* hexagonal BaS2 (barium disulfide) [P63/mmc]: HSE06+D3 ΔEf -1.51 eV/atom
* Mo3Bi2 [I4/mmm]: r²SCAN theoretical density 10.59 g/cm³, energy above the convex hull of competing phases 240 meV per atom, cohesive energy 4.05 eV/atom, Fermi-level density of states 0.53 per eV per atom
* ScCd2 [P6222]: r²SCAN atomic volume 22.0 A^3/atom
* monoclinic Te4S [C2], temperature: 300, bands: hse06, carriers: electrons, doping: 19: strained cells' stresses (r²SCAN+rVV10) longitudinal modulus M passed to AMSET 37 GPa
* Na2Zn9Al8 [R-3m]: r²SCAN, for the best-conducting or the mean polarisation lowest plasmon energy ħω_p (highest-conductivity or averaged polarization) 13.17 eV
* orthorhombic AlAgCs2Sb2 [Ibam]: r²SCAN electronic part of the relative permittivity at the r²SCAN level 8.92
* orthorhombic CuLa3As2Te2 [Fdd2], (001)-oriented surface: r²SCAN surface energy σ 0.78 J m⁻²
* rhombohedral GaAsSe [R-3m]: HSE computed Eg (direct) 0.97 eV
* Ba4YBi2TaO12 [P2/m]: G₀W₀@r²SCAN computed minimum direct G0W0 band gap without excitonic effects 2.36 eV
* Hf3Be4C5 [R-3m]: r²SCAN ΔEf -0.64 eV/atom
* B-niobia [C2/c]: r²SCAN compression modulus 122 GPa
* tetragonal Rh2MnSc [P4/mmm]: r²SCAN ΔEf -0.75 eV/atom
* tetragonal Ge2SbO6 [P42/mnm]: r²SCAN magnetic moment 0.00 μB per atom
* monoclinic LaBaN4 [C2]: r²SCAN theoretical density 5.64 g/cm³, energy above the convex hull of competing phases 32 meV per atom, cohesive energy 5.01 eV/atom, Fermi-level density of states 0.53 per eV per atom
* rhombohedral PbHfO3 (lead hafnate) [R3c]: r²SCAN+rVV10 with the gap of HSE06, with independent particles thin-film extinction coefficient (k) at λ = 193 nm 1.46, real part of the film's complex refractive index at 193 nm 3.11
* trigonal AlGa2Ni3 [P-3m1]: r²SCAN atomic volume 11.8 A^3/atom
* orthorhombic CuNi3Fe2 [Cmmm], (511)-oriented surface: r²SCAN surface energy σ 2.23 J m⁻²
* YCuC [P42/mmc]: MS2 atomic volume 15.7 A^3/atom
* rhombohedral W4P3Te2 [R3m]: r²SCAN+D4 compression modulus 84 GPa
* MgBeSiO4 [Pnma]: r²SCAN, of the electrons alone, at long wavelengths birefringence Δn 0.040, real part of the refractive index 1.674
* ErAG garnet: PBE0 (remark: 4f levels left out) computed band gap Eg 7.22 eV
* trigonal AlSi3C3N [P3m1], spin-restricted: r²SCAN atomic volume 10.4 A^3/atom
* trigonal ZnMgAsBr [P-3m1], temperature: 900, bands: hse06, carriers: electrons, doping: 19: strained cells' stresses (r²SCAN) longitudinal modulus M passed to AMSET 43 GPa
* tetragonal AlTlGe2O6 [I41/a], temperature: 300: Boltzmann equation in r²SCAN average frequency-normalised phonon broadening at 300 K at the r2SCAN level 8.1 %
* tetragonal Ga2Y4N [I4/mmm]: r²SCAN atomic volume 23.3 A^3/atom
* C14 Laves phase Re2Sc: r²SCAN theoretical density 13.50 g/cm³, energy above the convex hull of competing phases -174 meV per atom, cohesive energy 6.65 eV/atom, Fermi-level density of states 0.63 per eV per atom
* AlF3 [Cmcm]: HSE computed Eg (direct) 10.26 eV [observed: AlF3 (R-3c): band gap 11.0 eV (approximate value)]
* ScHO [R-3m]: HSE computed Eg (direct) 4.04 eV, theoretical density 3.42 g/cm³, energy above the convex hull of competing phases 52 meV per atom
* triclinic Cu2CaSrLi2Si2S8 [P1]: r²SCAN maximum shear piezoelectric coefficient 59.3 pC/N, maximum thickness-shear mode (TSM) coupling k² 18.8 %, clamped piezoelectric film sensing FoM 8.9 GV/m
* monoclinic Bi2Ir [P21/c]: r²SCAN bandwidth of hyperbolic dispersion 0.00 eV, C*ab 2, lightness L* 78, CIELAB red–green component 0.00, colour coordinate b* -2, solar absorptivity of a planar surface 45 %
* Gd2Po4O11 [C2/c]: r²SCAN atomic volume 14.4 A^3/atom
* NZP-type BaZr4P6O24: r²SCAN magnetic moment 0.00 μB per atom